Calculated properties

With r2SCAN+rVV10, we obtain for Na3Br2Cl [Immm] an electron effective mass of 0.35 electron masses. Calculations on C3H4N6O4 [Pna21] with r2SCAN+rVV10 yield an electron effective mass of 8.30 electron masses.